Simulation summary

HSE06+D3 run on orthorhombic BSBr (Pca2_1) finished: E_form = -0.53 eV/atom